First-principles data

We ran transition-state theory on ωB97M-V//r2SCAN+rVV10 with a CCSD(T) cluster correction on the etch step (*Si)Ge(OH)3 + HF(g) + H2O(g) → *SiH + GeF(OH)3(g) + H2O(g) (HF breaking the last Ge-Si back bond, with H2O as the proton's relay) on Si(111) covered by 1 ML H (one per top Si atom) (1.15 nm² cell) (remark: r2SCAN+rVV10 missed its lab check on barriers) and found that its log10 k (k in s⁻¹) at 25 °C, starting from the adsorbed state is -32.3, its log10 k (k in s⁻¹) at 250 °C, starting from the adsorbed state is -13.5 and its log10 k (k in s⁻¹) at 600 °C, starting from the adsorbed state is -3.4. We ran a collision-limit estimate on ωB97M(2)//PBE0-D3(BJ) on the gas-phase reaction BCpMe2 → BMe2 + Cp (remark: not checked against measurements) and found that its log10(k∞,max/s⁻¹) at 200 °C is -20.5, its log10(k∞,max/s⁻¹) at 300 °C is -13.5 and its log10(k∞,max/s⁻¹) at 400 °C is -8.5. We ran r2SCAN ΔSCF on r2SCAN+rVV10 geometries on an O atom (bonded to C, and to Ti of the surface) of intact adsorbed CO on TiSi2(001) (Strukturbericht C54, clean surface) (coverage 0.64 per nm²) (remark: not checked against measurements; the thin slab distorts; the surface is metastable, as it has a lower form) and found that its BE(O 1s) + Φ(adsorbate-free surface) − BE(O 1s, O bonded to C in CO gas) is -8.30 eV, its initial-state component of the O 1s binding energy shift with respect to O bound to C in gaseous CO, vacuum-referenced by adding the adsorbate-free surface's work function is -2.81 eV and its O 1s core-level shift minus its initial-state part, both relative to O bonded to C in gas-phase CO and with the adsorbate-free surface work function added is -5.49 eV. We ran ωB97M-V//ωB97X-D3(BJ) on the gas-phase dissociative electron attachment e⁻ + BMe2(NSi2H6) → BMe(NSi2H6) + CH3⁻ (remark: not checked against measurements) and found that its Eth (thermochemical, 0 K) is 4.37 eV. We ran PBE0-D3(BJ)/SMD//B3LYP-D4 with 12 explicit outer waters on the displacement of 2 H2O from [Ni(H2O)6]²⁺(aq) by C6H4O2²⁻(aq) to form [Ni(C6H4O2)(H2O)4](aq) (ligand, in any protonation state: catecholate) (remark: the same calculation in ωB97M-V/SMD missed its lab check; the method's mean absolute error on like measurements is 2.2 log units) and found that its log10 of the stability constant at 25 °C is 16.2. We ran LAK on YMgAl (P-62m) (r2SCAN structure) and found that its resistivity–mean free path product for transport along a, constant-λ approximation is 115 ×10⁻¹⁶ Ω m², its c-axis ρ₀λ figure of merit in the constant-mean-free-path approximation is 41.2 ×10⁻¹⁶ Ω m² and its resistivity × mean free path (constant MFP, based on direction-averaged conductivity) is 72.0 ×10⁻¹⁶ Ω m². When the electron-attachment-induced fragmentation of vapor-phase CoH(CO)4 into Co(CO)4⁻ and neutral H is calculated with PBE0-D3(BJ)//ωB97X-D3(BJ) (remark: not checked against measurements; the double hybrid and the other functionals disagree), the Eth (thermochemical, 0 K) is -0.10 eV. We ran CCSD(T)//ωB97X-D3(BJ) on the gas-phase electron-impact dissociative ionization e + MoO2S → MoO2⁺ + S + 2e (remark: not checked against measurements; some of this molecule's thresholds have a large triples correction) and found that its Eth (thermochemical, 0 K) is 12.73 eV. We ran PBE0-D3(BJ) on the gas-phase reaction Si(OH)4 → Si(OH)3 + OH (remark: not checked against measurements) and found that its reaction enthalpy for bond cleavage at 298 K is 549.4 kJ mol⁻¹ and its entropy change of the reaction at 298 K and 1 bar is 172 J/(mol K). We ran HISS on substitutional Mg on the Hf site in monoclinic HfO2 (P21/c, no. 14) (net spin 2 μB at charge +2 and 1 μB at charge +1) (remark: the same atoms are lower as another defect; the host also self-traps holes; from an extrapolated curve; such barriers missed their lab check, and real ones can be far lower) and found that its Eb (Marcus), hole capture, q = +1 is 0.10 eV. When the reaction HfCp2Me2 → Hf(C5H5)Me2* + C5H5* (HfCp2Me2 = bis(cyclopentadienyl)dimethylhafnium) on TiN(100) (clean surface) (1.16 nm² cell) is calculated with optB88-vdW//r2SCAN+rVV10 (remark: r2SCAN+rVV10 missed its lab check on barriers), the transition-state energy relative to the adsorbed state is 1.26 eV and the TS energy relative to separated reactants is 0.27 eV. We ran ωB97X-D3(BJ) on gaseous ZrCl4(SMe2) (name: tetrachloro(dimethyl sulfide)zirconium) and found that its stockholder (Hirshfeld) charge on Zr is 0.53 e, its Hirshfeld charge per Cl atom is -0.20 e and its Hirshfeld charge on the dimethyl sulfide ligand is 0.24 e. When an In atom (bonded to 6 O; 3.76 Å from the defect) at an O vacancy holding one H (charge +1; as H on metal; the missing O was bonded to 3 In and 1 Zn; nearest metals Zn at 1.9 Å, In at 2.1 Å, In at 2.2 Å, In at 2.4 Å and In at 3.6 Å) in amorphous InGaZnO_x (In/Ga/Zn molar ratio 4/1/1) is calculated with r2SCAN (remark: such values missed their lab check, which had only other elements; a learned potential made the glass), the ¹¹⁵In nuclear quadrupole coupling constant (C_Q) is -293 MHz and the quadrupolar asymmetry parameter ηQ is 0.61. When tetragonal Pt2Si (averaged over orientations, single crystal with fully diffuse surfaces) is calculated with r2SCAN + SOC + a Boltzmann size-effect model (remark: not checked against measurements; its bulk resistivity comes from a calculation that missed its lab check), the line resistivity at 295 K (5 nm CD, aspect ratio 1) is 35.5 μΩ-cm, the line resistivity at 295 K (10 nm CD, aspect ratio 1) is 20.7 μΩ-cm, the line resistivity at 295 K (20 nm CD, aspect ratio 1) is 13.0 μΩ-cm and the line resistivity at 295 K (50 nm CD, aspect ratio 1) is 8.29 μΩ-cm. When wurtzite BeO with Zn on 16.7% of the cation sites (stress-free, one quasi-random Be40Zn8O48 cell) is calculated with r2SCAN+rVV10, the mean Be charge state from Bader partitioning, positive for electron loss is 1.76 e, the mean Zn charge state from Bader partitioning, positive for electron loss is 1.29 e and the mean O charge state from Bader partitioning, positive for electron loss is -1.68 e. When Sb adatom on free-standing monolayer 2H-MoS2 is calculated with HSE06 (remark: such sites, shapes and spins missed their lab check), the spin magnetic moment per supercell, charge state +1 is 2 μ_B, the nearest-neighbor Sb–S distance in charge state +1 is 2.48 Å, the vertical height of Sb above the outermost atomic layer of the monolayer, charge state +1 is 2.44 Å, the q_Bader(Sb), charge state +1 is 0.66 e, the spin magnetic moment per supercell, charge state 0 is 3 μ_B and the nearest-neighbor Sb–S distance in charge state 0 is 3.93 Å. We ran LAK + defect scattering theory on Hf at a substitutional site in Ir (Fm-3m, no. 225) (remark: spin-orbit coupling would change it) and found that its dilute-limit defect resistivity per at.% is 3.25 μΩ cm per at.%. When an O atom (bonded to 3 In and 1 Zn; 3.09 Å from the defect) at an O vacancy holding one H (charge -1; as H on metal; the missing O was bonded to 1 In and 3 Zn; nearest metals Zn at 2.0 Å, Zn at 2.1 Å, Zn at 2.4 Å, In at 2.5 Å and Zn at 3.1 Å) in a-InZnO (In:Zn = 1:3) is calculated with r2SCAN (remark: not checked against measurements; a learned potential made the glass; it may ionize in a larger cell; metals trap two of the electrons, and in HSE06 such forms are almost never as stable as charge +1; includes a lasting rearrangement of the glass; without the cell's charged background, about 0.2 eV higher per unit of positive charge; with the core hole its sign may differ), the initial-state oxygen 1s core-electron binding energy minus its mean value in the film without defects is 0.10 eV and the defect-induced initial-state shift in the O 1s binding energy of the same atom is 0.08 eV. We ran PBEsol on polar orthorhombic (Pca21) ZrO2 with Ce on 3.12% of the cation sites (stress-free, one quasi-random Zr31CeO64 cell, uniform polarization reversal with the polar and spacer layers swapping roles) (remark: the same calculation in r2SCAN+rVV10 missed its lab check; real films switch at far lower fields) and found that its intrinsic coercive field from the maximum slope of the switching path, forward is 9.5 MV/cm and its intrinsic coercive field from the maximum slope of the switching path, backward is 9.7 MV/cm. We ran harmonic transition-state theory on rev-vdW-DF2 on the reaction CH2NH* → CHNH* + H* on Ru/Si-terminated CsCl-type RuSi(110) (remark: this method missed its lab check on barriers) and found that its log10(kf/s⁻¹) at 200 °C is 7.4, its log10(kf/s⁻¹) at 300 °C is 8.5, its log10(kf/s⁻¹) at 400 °C is 9.2, its 300 °C reverse rate constant per site at unit coverages, log10(k/s⁻¹) is 7.8 and its log₁₀ of the surface reaction probability per collision from the gas phase at 300 °C is -0.1. When an isolated neutral Zn–Ge atom pair (lowest electronic state found, spin-unrestricted) is calculated with scalar-relativistic r2SCAN, the net unpaired electron count at an internuclear distance of 0.25 Å is 0.00, the net unpaired electron count at an internuclear distance of 0.3 Å is 0.00, the net unpaired electron count at an internuclear distance of 0.35 Å is 2, the net unpaired electron count at an internuclear distance of 0.4 Å is 2, the net unpaired electron count at an internuclear distance of 0.45 Å is 2 and the net unpaired electron count at an internuclear distance of 0.5 Å is 0.00. We ran scalar-relativistic r2SCAN on an isolated neutral Tc–Rh atom pair (lowest electronic state found, the interaction energy over the bare nuclei's repulsion) (remark: not checked against measurements; r2SCAN's free Tc atom has a configuration that isn't the lowest in CCSD(T)) and found that its screening function Φ(R = 1 Å) is 0.00667, its screening function Φ(R = 1.1 Å) is 0.00439, its screening function Φ(R = 1.2 Å) is 0.00284, its screening function Φ(R = 1.3 Å) is 0.00179, its screening function Φ(R = 1.4 Å) is 0.00107 and its screening function Φ(R = 1.5 Å) is 0.000598. We ran harmonic transition-state theory on RPBE//rev-vdW-DF2 on dissociation of adsorbed C2H2 into 2 adsorbed CH on Rh(111) at a C precoverage of 4.0 nm⁻² (1.01 nm² cell) (remark: the barrier may be far too high, as the top wasn't joined to the reactant; any barrier to entering the layer is left out; no saddle, as the path falls straight to the products) and found that its decadic logarithm of the reactive sticking coefficient at 300 °C in the absence of blocking by the layer is 0.0. When a Ga atom (bonded to 4 O; 3.98 Å from the defect) at interstitial H (charge +1; as a hydroxyl; nearest metals Ga at 2.2 Å, Ga at 2.3 Å, Ga at 2.6 Å, Ga at 2.8 Å and Ga at 3.4 Å) in amorphous Ga-Zn oxide (Ga:Zn = 2:1) is calculated with LAK on r2SCAN geometries (remark: such values missed their lab check; a learned potential made the glass), the gallium-71 quadrupolar coupling C_Q is -10.4 MHz. We ran r2SCAN+rVV10//rev-vdW-DF2 on the reaction SiN(C(CH3)(NCH(CH3)2))(CH(CH3)2)* → iPr-amd* + Si* on Ni-terminated δ-Ni2Si(100) (axes b < a < c) (iPr-amd: N,N'-diisopropylacetamidinate) (remark: not checked against measurements; the surface itself rearranges) and found that its ΔrE for separately adsorbed species is 0.26 eV. When the gas-phase dissociative electron attachment e⁻ + SiH2(SH) → SiH(SH) + H⁻ is calculated with B2GP-PLYP-D3(BJ)//ωB97X-D3(BJ) (remark: not checked against measurements), the Eth (thermochemical, 0 K) is 1.76 eV. When an orthorhombic (Pca2_1) HfO2(001) ferroelectric capacitor with Ti(0001) electrodes at zero bias (8 cation planes thick, hcp Ti strained to fit the film, abrupt single-domain model, polarization counted from cubic fluorite, planes counted from the interface that the polarization points away from) is calculated with r2SCAN+rVV10 (remark: not checked against measurements), the plane-resolved DOS at E = EF in cation plane no. 7 is 0.054 per eV per cation and the plane-resolved DOS at E = EF in cation plane no. 8 is 0.26 per eV per cation. When Pd-Si divacancy in Pd2 Si1 (P-62m, no. 189) is calculated with r2SCAN (remark: not checked against measurements; may depend on the cell's size; the crystal distorts easily, so it may depend on the cell), the binding energy for Si vacancy and Pd vacancy (energy cost of separating the pair) is 0.15 eV. We ran r2SCAN on the Si-H pair (Si on Cu's site and interstitial H) in Cu (Fm-3m) (108-site supercell, 3.99 Å apart, sharing 1 host neighbour, H beside 6 Cu) (remark: not checked against measurements) and found that its Eb (positive if bound) is -0.005 eV. We ran transition-state theory with Eckart tunneling on ωB97M-V//ωB97X-D3(BJ) on the gas-phase oxidative addition CuCl + SiH2Cl2 → CuH(SiHCl2)Cl (remark: this method missed its lab check on rates; part of the path wasn't followed, so the barrier may be higher; needs a change of spin, so may be far slower; may be far slower at low pressure; a path in another spin may be far faster) and found that its decadic logarithm of the limiting high-pressure reaction probability per collision for the S = 1 pathway at 100 °C is -41.4, its decadic logarithm of the limiting high-pressure reaction probability per collision for the S = 1 pathway at 200 °C is -33.5, its decadic logarithm of the limiting high-pressure reaction probability per collision for the S = 1 pathway at 300 °C is -28.4 and its decadic logarithm of the limiting high-pressure reaction probability per collision for the S = 1 pathway at 400 °C is -24.7. When Mo on W's site beside an adatom of H in free-standing monolayer 2H-WSe2 is calculated with r2SCAN+rVV10 (remark: the same atoms are lower as another defect; such values missed their lab check), the (+/0) level relative to the valence band maximum is 0.59 eV, the (+/0) level's depth below the conduction band minimum is 1.11 eV, the absolute (+1/0) transition level (vacuum level = 0) is -4.76 eV, the (0/−) level relative to the valence band maximum is 1.50 eV, the (0/−) level's depth below the conduction band minimum is 0.20 eV and the absolute (0/-1) transition level (vacuum level = 0) is -3.84 eV. We ran RPBE + harmonic transition-state theory on rescaled r2SCAN geometries and vibrations on H_i migration in Ta (Im-3m, no. 229) (no tunneling) (remark: the same calculation in r2SCAN missed its lab check on activation energies) and found that its log₁₀ D (D in m²/s) at 100 °C is -9.0, its log₁₀ D (D in m²/s) at 400 °C is -8.0, its log₁₀ D (D in m²/s) at 800 °C is -7.5, its effective activation energy of diffusivity, −kB d(ln D)/d(1/T), at 400 °C is 0.18 eV and its log₁₀ of the diffusivity prefactor in m²/s at 400 °C is -6.7.